DFT results

Q: What does SCAN give for CoPtGe in F4̄3m (fixed RhPtGe cell)?
A: The density of states within about 0.2 eV of the Fermi energy is 0.664 states/eV per atom, the mean Fermi velocity ⟨v_F⟩ is 5.581 10⁵ m/s, the spin polarization near the Fermi level is -34.44 % and the maximum local spin moment is 1.427 μ_B.

Q: What does B1WC give for wurtzite MgTe in P63mc (-1.5% biaxial strain in the (0001) plane)?
A: The theoretical E_gap is 3.39 eV.
In the lab, unstrained MgTe (β, wurtzite, P63mc) shows a band gap of 3.49 eV (direct).

Q: What does PBEsol+D3(BJ) give for carbon dioxide in R3̄m (under 3 GPa)?
A: The theoretical E_gap is 6.54 eV.

Q: What does LAK give for Ni₅GeAs in P4/mmm?
A: The atomic volume is 12.5 A^3/atom.

Task: estimate the PET-OMAD-S (machine-learned potential) result for digold trioxide in Fdd2.
Answer: VRH shear modulus G 41.03 GPa, E_Hill 107.6 GPa, Poisson's ratio (Hill) 0.311, longitudinal sound speed in the polycrystalline material 3.640 km/s, polycrystalline transverse sound velocity 1.907 km/s and Θ_D (elastic) 270.0 K

Q: What does PBEsol give for ZrNbWN₃ in P3̄m1?
A: The bulk modulus K is 324 GPa.

Task: estimate the PBEsol result for CsLi₂BiBr₆ in R3̄.
Answer: reciprocal of the direction-averaged inverse hole effective mass 1.857 m_0, VRH shear modulus G 6.21 GPa, E_Hill 15.96 GPa, elastic modulus C11 25.86 GPa and elastic modulus C12 8.42 GPa

Task: estimate the PBEsol result for Hf₃PtCu₂ in P4/mmm (remark: without LO-TO splitting).
Answer: highest optical phonon frequency at Γ 146 cm^-1

Task: estimate the r²SCAN result for Y₂In₂GaN₅ in R3̄m (fixed Sc₂In₂GaN₅ cell) (remark: without LO-TO splitting).
Answer: highest optical phonon frequency at Γ 686 cm^-1

Q: What does HSE06 give for K2NiF4-type C2S ((100) in-plane biaxial strain of +3%)?
A: The theoretical E_gap is 6.05 eV.

Task: estimate the PBEsol result for Al₂TeSe₄ in I4/m.
Answer: reciprocal of the direction-averaged inverse hole effective mass 0.869 m_0, VRH shear modulus G 22.03 GPa, E_Hill 50.61 GPa, elastic modulus C11 51.61 GPa, elastic modulus C12 -4.33 GPa and elastic modulus C13 12.24 GPa

Task: estimate the r2SCANh result for MgHfO3 in R3c.
Answer: theoretical minimum direct energy gap 6.795 eV

Q: What does MACE-MPA-0 (machine-learned potential) give for Ba2GeO4 in I4/mmm (-1% uniaxial strain along [001])?
A: The wavenumber of the lowest-lying optical phonon at the Brillouin zone centre (negative if imaginary) is 49.44 cm^-1.

Q: What does PBEsol give for RbNaMg2P2 in P4mm?
A: The elastic modulus C13 is 15.80 GPa, the elastic modulus C33 is 23.13 GPa, the elastic modulus C44 is 10.07 GPa, the Poisson's ratio (Hill) is 0.237, the longitudinal sound speed in the polycrystalline material is 4.325 km/s and the polycrystalline transverse sound velocity is 2.539 km/s.

Q: What does r²SCAN give for Ag₂LaZn₃ in P6/mmm?
A: The product of resistivity and electron mean free path along the c direction is 13.39 10⁻¹⁶ Ω m².

Q: What does SevenNet-0 (machine-learned potential) give for SrAc₂S₂H₄ in I4/mmm?
A: The formation enthalpy is -1.26 eV atom⁻¹.